Computed values

DFT (r2SCAN) run on rhombohedral NiCoSi4 (space group R-3m) finished: room-temperature resistivity = 6 micro-ohm cm
DFT (PBEsol) run on TiPd5Si (space group P4/mmm) finished: room-temperature resistivity = 25 micro-ohm cm